the aqueous etch step in which H2O cleaves the Si-Si bond of Si(OH)$_{3}$-Si(SiH$_{3}$)$_{2}$GeH$_{3}$ (cluster model of SiGe) (model with 3 extra explicit waters, reacting associatively in pure water) was studied in ωB97M-V/C-PCM//B3LYP-D4 (remark: this method missed its lab check), where its relative free energy of the product complex (PC) at 25 °C, with the sum of the isolated reactants set to zero equals -80.4 kJ/mol.